Calculated properties

| Formula | Space group | Case | Theory | Remark | Result |
|---|---|---|---|---|---|
| hafnon (hafnium orthosilicate) | - | yttrium-hydrogen pair (Y_Hf–Hᵢ), charge -1, spin 1/2, about C1 symmetry, nucleus: H with 2 Si at 1.87 to 1.97 Å, 4 O at 1.90 to 2.11 Å and 1 Y at 2.71 Å, part of the defect and with the most spin | DD-PBE0 on HSE06 geometries | this charge is never the stable one | A_iso(¹H) 1241 MHz; axial component b of the ¹H hyperfine tensor (with A∥ = a + 2b) -4.40 MHz; net unpaired spin inside the atomic Voronoi polyhedron 0.600 electrons |
| c-boron nitride | - | carbon-hydrogen pair (C_B–Hᵢ), charge -1, spin 1/2, about Cs symmetry, nucleus: H with 1 C at 1.03 Å, part of the defect, 1.03 Å from the atom with the most spin | HSE06 hybrid DFT | this charge is never the stable one | A_iso(¹H) -9.70 MHz; axial component b of the ¹H hyperfine tensor (with A∥ = a + 2b) 19.0 MHz; net unpaired spin inside the atomic Voronoi polyhedron 0.012 electrons; l = 0 projected spin population in the atom's PAW sphere -0.002 electrons; local p-channel spin population (PAW-sphere projection) 0.002 electrons |
| hafnium dioxide | Pca2₁, orthorhombic | nitrogen-hydrogen pair (N_O–Hᵢ), charge +1, spin 1/2, on the O site with 3 Hf at a mean 2.10 Å, about C1 symmetry, nucleus: H with 1 N at 1.02 Å and 1 Hf at 2.56 Å, part of the defect, 1.02 Å from the atom with the most spin | PBEsol on HSE06 geometries | this charge is never the stable one; the electron may be partly the host's own | A_iso(¹H) -21.8 MHz; axial component b of the ¹H hyperfine tensor (with A∥ = a + 2b) 19.2 MHz; net unpaired spin inside the atomic Voronoi polyhedron 0.028 electrons |
| zinc-blende GaP | F-43m | Mg on Ga's site next to interstitial H, charge -1, spin 1/2, about Cs symmetry, nucleus: H with 1 P at 1.55 Å and 1 Mg at 2.13 Å, part of the defect, 3.99 Å from the atom with the most spin | DD-PBE0 on HSE06 geometries | this charge is never the stable one | A_iso(¹H) 365 MHz; axial component b of the ¹H hyperfine tensor (with A∥ = a + 2b) 0.61 MHz; net unpaired spin inside the atomic Voronoi polyhedron 0.200 electrons |
| hafnium zirconate | Pc, monoclinic | titanium-hydrogen pair (Ti_Hf–Hᵢ), polar orthorhombic phase, Hf and Zr in alternate (001) planes, charge -2, spin 1/2, about C1 symmetry, nucleus: H with 1 Zr at 1.96 Å, 1 Hf at 1.98 Å and 2 O at 2.13 to 2.15 Å, part of the defect, 2.59 Å from the atom with the most spin | PBEsol on HSE06 geometries | - | A_iso(¹H) -2.75 MHz; axial component b of the ¹H hyperfine tensor (with A∥ = a + 2b) 4.75 MHz; net unpaired spin inside the atomic Voronoi polyhedron 0.010 electrons |
| aluminium nitride | - | zirconium-hydrogen pair (Zr_Al–Hᵢ), charge -1, spin 1/2, about Cs symmetry, nucleus: H with 2 Al at 1.77 to 1.78 Å and 1 Zr at 1.85 Å, part of the defect, 1.85 Å from the atom with the most spin | HSE06 hybrid DFT | - | A_iso(¹H) -19.1 MHz; axial component b of the ¹H hyperfine tensor (with A∥ = a + 2b) -5.72 MHz; net unpaired spin inside the atomic Voronoi polyhedron 0.069 electrons; l = 0 projected spin population in the atom's PAW sphere -0.005 electrons; local p-channel spin population (PAW-sphere projection) 0.001 electrons |
| monoclinic zirconium oxide | - | calcium-hydrogen pair (Ca_Zr–Hᵢ), charge 0, spin 1/2, about C1 symmetry, nucleus: H with 1 O at 0.98 Å, 1 Ca at 2.21 Å and 1 Zr at 2.45 Å, part of the defect, 3.01 Å from the atom with the most spin | DD-PBE0 on HSE06 geometries | this charge is never the stable one | A_iso(¹H) -0.50 MHz; axial component b of the ¹H hyperfine tensor (with A∥ = a + 2b) 2.10 MHz; net unpaired spin inside the atomic Voronoi polyhedron 0.000 electrons |